Computed values

a crystalline Tc3Nb electrode on a-ZrO2 was studied in r2SCAN with HSE06 band edges (remark: a learned potential made the glass; doubtful), where its p-type Schottky barrier height equals 3.886 eV.

Within r2SCAN+rVV10, monolayer MoSSe stacked on monolayer WTe2 is found to have an E_bind of 17.48 meV Å⁻², an interlayer separation of 3.738 angstrom and an interface dipole barrier of 0.036 eV.

Ag(111) on KMgF3(110) (cubic perovskite structure) was studied in r2SCAN+rVV10 with HSE06 band edges, where its n-type Schottky barrier height equals 3.48 eV.

Within DFT (r2SCAN), a crystalline ReRu electrode on a-HfO2, with 2 interfacial O atoms per nm² (remark: a learned potential made the glass; this method failed its lab check) is found to have an eWF of 4.455 eV.

Within DFT (r2SCAN), a largely disordered AlLu electrode on a-ZrO2, with 4.5 interfacial O atoms per nm² (remark: a learned potential made the glass; this method failed its lab check) is found to have an eWF of 3.346 eV.

the PdH/AlN (0001) interface was studied in r2SCAN with HSE06 band edges (remark: this method failed its lab check), where its n-type Schottky barrier height equals 2.99 eV and its p-type Schottky barrier height equals 2.62 eV.

a D03 LaMg3 (100)/tetragonal TiAl (001) junction was studied in r2SCAN+rVV10, where its ideal work of separation equals 2.30 J/m^2, its shortest distance across the interface equals 2.83 angstrom and its contact potential difference equals -1.29 eV.

the CoAl/β-Ga2O3 (010) interface was studied in r2SCAN with HSE06 band edges (remark: this method failed its lab check), where its n-type Schottky barrier height equals 0.21 eV and its p-type Schottky barrier height equals 3.98 eV.

cubic ZnSe (110) on a tetragonal InGaP2 (100) [zincblende (110)] substrate, lattice match 3 was studied in r2SCAN+rVV10 (remark: this method missed its lab check), where its valence band offset E_v(ZnSe) − E_v(InGaP2) equals -0.53 eV and its conduction band offset E_c(ZnSe) − E_c(InGaP2) equals -0.14 eV.

a cubic YSb (100)/cubic LaNi2 (111) junction was studied in r2SCAN+rVV10, where its shortest distance across the interface equals 2.63 angstrom and its contact potential difference equals 0.67 eV.

a-Sr0.7Ta0.3O1.45 on 4H-SiC was studied in r2SCAN with hybrid band edges (remark: a learned potential made the glass; this method failed a lab check: barrier for electrons), where its conduction band offset E_c(Sr0.7Ta0.3O1.45) − E_c(4H-SiC) equals -0.273 eV.

a tetragonal ZnCN2 (110)/orthorhombic ZnSb (010) junction was studied in r2SCAN+rVV10, where its ideal work of separation equals 0.43 J/m^2, its shortest distance across the interface equals 2.04 angstrom and its potential step due to the interface dipole equals 0.36 eV.